First-principles data

MoSeTe (P63mc)
functional: rVV10
calculated smallest direct gap: 1.136 eV